{"compound": "hexagonal ordered ScAs₀.₅Sb₀.₅", "space_group": "P6₃/mmc, hexagonal", "system": "Te(Sb) center, site fraction 1/8", "method": "HISS", "remark": "doubtful", "average DOS within approximately ±0.4 eV of the Fermi level [states/eV per atom]": 0.185}